Calculated properties

[r²SCAN] Zr3Fe2Si3 (zirconium iron silicide) (Cmcm, No. 63): elastic stiffness constant C44 = 89.8 GPa, elastic stiffness constant C55 = 109 GPa, elastic stiffness constant C66 = 126 GPa
[r²SCAN] LaScGe (lanthanum scandium germanide) (P4/nmm, No. 129): bare intraband plasma frequency ħω_p = 2.31 eV, position of the lowest plasmon resonance = 13.53 eV, solar energy absorption of an opaque layer = 55 %, T_lum (film thickness 10 nm) = 24 %, width of the hyperbolic region = 0.00 eV, ⟨ε_2^inter⟩ (800–2500 nm) = 15
[HSE06] Na2InCrF8 (Cmmm): calculated direct band gap = 5.34 eV
[r²SCAN] Hf3RhIrCuAl3 (P-6, No. 174): minimum copper–aluminum bond distance d_min = 2.49 Å, minimum rhodium–aluminum bond distance d_min = 2.71 Å, minimum iridium–aluminum bond distance d_min = 2.72 Å, minimum hafnium–rhodium bond distance d_min = 2.76 Å